First-principles data

- Al2 Au1 Cu1 O4 (space group P-6m2): r2SCAN shifted to the HSE06 gap ordinary-ray index of refraction at a wavelength of 589 nm 2.97, refractive index at 589 nm for light polarized along c 2.26
- spurrite Ca5Si2O8(CO3): r2SCAN shifted to the HSE06 gap nb(589 nm) 1.67, 589 nm refractive index for polarization 12° off the c-axis 1.70, index of refraction at 589 nm along a principal axis tilted 23° from a 1.71; vs lab value: refractive index 1.674 (spurrite, single crystal, at 589 nm)
- Ac1 H6 Li1 Ru1 (space group P-6m2): r2SCAN shifted to the HSE06 gap ordinary-ray index of refraction at a wavelength of 589 nm 2.68, refractive index at 589 nm for light polarized along c 2.56
- Br2 Ca2 Cu3 O4 (space group I4/mmm): r2SCAN shifted to the HSE06 gap ordinary-ray index of refraction at a wavelength of 589 nm 2.26, refractive index at 589 nm for light polarized along c 1.82
- B3 Ge1 (space group Imma): r2SCAN shifted to the HSE06 gap refractive index for 589 nm light polarised parallel to the a-axis 3.74, nb(589 nm) 3.53, refractive index at 589 nm for light polarized along c 3.12
- Zn3Fe2O7 (space group Cmc21): r2SCAN+U shifted to the HSE06 gap refractive index for 589 nm light polarised parallel to the a-axis 3.91, nb(589 nm) 3.51, refractive index at 589 nm for light polarized along c 4.22
- C11H20N2O4 (space group P-1): r2SCAN+rVV10 shifted to the HSE06 gap refractive index at 589 nm in a direction 42° from the b axis 1.63, index of refraction at 589 nm along a principal axis tilted 25° from a 1.64, 589 nm refractive index for polarization 31° off the c-axis 1.66
- Br1 Eu2 I3 (space group P3m1): r2SCAN+rVV10 shifted to the HSE06 gap ordinary-ray index of refraction at a wavelength of 589 nm 1.98, refractive index at 589 nm for light polarized along c 1.88
- Ba1 O2 Sn1 (space group P21/c): r2SCAN shifted to the HSE06 gap refractive index for 589 nm light polarised parallel to the a-axis 2.31, nb(589 nm) 2.40, refractive index at 589 nm for light polarized along c 2.59
- Ba1 Br1 S1 Tl1 (space group R3m): r2SCAN+rVV10 shifted to the HSE06 gap ordinary-ray index of refraction at a wavelength of 589 nm 2.28, refractive index at 589 nm for light polarized along c 2.26
- Ga1 Ge1 K1 (space group P-6m2): r2SCAN shifted to the HSE06 gap ordinary-ray index of refraction at a wavelength of 589 nm 2.95, refractive index at 589 nm for light polarized along c 2.43
- Bi2 Cs5 K1 (space group P-6m2): r2SCAN+rVV10 shifted to the HSE06 gap ordinary-ray index of refraction at a wavelength of 589 nm 1.95, refractive index at 589 nm for light polarized along c 2.75
- Ga4 Se7 Sn1 (space group Pc): r2SCAN+rVV10 shifted to the HSE06 gap nb(589 nm) 2.82, refractive index for 589 nm light polarised parallel to the a-axis 2.83, RI (λ = 589 nm, ⊥ ab plane) 2.92
- YMgO(BO3) (space group Pnma): r2SCAN shifted to the HSE06 gap refractive index for 589 nm light polarised parallel to the a-axis 1.75, nb(589 nm) 1.74, refractive index at 589 nm for light polarized along c 1.75
- C13H16N2O9 (space group P21): r2SCAN+rVV10 shifted to the HSE06 gap 589 nm refractive index for polarization 8° off the c-axis 1.56, nb(589 nm) 1.69, refractive index at 589 nm for light polarized almost perpendicular to the bc plane 1.79
- Al1 Cd1 Sb1 Se1 (space group R3m): r2SCAN+rVV10 shifted to the HSE06 gap ordinary-ray index of refraction at a wavelength of 589 nm 3.10, refractive index at 589 nm for light polarized along c 3.20
- Ca1 Cl6 Cr1 Rb1 (space group P-31c): r2SCAN+U+rVV10 shifted to the HSE06 gap ordinary-ray index of refraction at a wavelength of 589 nm 1.71, refractive index at 589 nm for light polarized along c 1.69
- F5 Pd1 Sr1 (space group C2/c): r2SCAN shifted to the HSE06 gap nb(589 nm) 1.60, refractive index at 589 nm normal to the bc plane 1.62, refractive index at 589 nm for light polarized along c 2.43
- Mn1 N2 W1 (space group Pbcm): r2SCAN shifted to the HSE06 gap refractive index for 589 nm light polarised parallel to the a-axis 4.79, nb(589 nm) 4.48, refractive index at 589 nm for light polarized along c 4.35
- Nb1 O12 Y6 (space group R-3): r2SCAN shifted to the HSE06 gap ordinary-ray index of refraction at a wavelength of 589 nm 2.89, refractive index at 589 nm for light polarized along c 2.55
- C14H14Br4O5 (space group P-1): r2SCAN+rVV10 shifted to the HSE06 gap index of refraction at 589 nm along a principal axis tilted 3° from a 1.58, refractive index at 589 nm in a direction 37° from the b axis 1.93, 589 nm refractive index for polarization 25° off the c-axis 1.99
- Ag2 Nd1 S3 Tl1 (space group Pnma): r2SCAN shifted to the HSE06 gap refractive index for 589 nm light polarised parallel to the a-axis 2.98, nb(589 nm) 3.04, refractive index at 589 nm for light polarized along c 2.96
- Br6 H2 W1 (space group C2/c): r2SCAN+U+rVV10 shifted to the HSE06 gap 589 nm refractive index for polarization 37° off the c-axis 2.06, nb(589 nm) 2.34, index of refraction at 589 nm along a principal axis tilted 31° from a 2.44
- Li4RhGeO6 (space group C2): r2SCAN shifted to the HSE06 gap nb(589 nm) 2.58, index of refraction at 589 nm along a principal axis tilted 9° from a 1.69, refractive index approximately perpendicular to (001) at a wavelength of 589 nm 2.28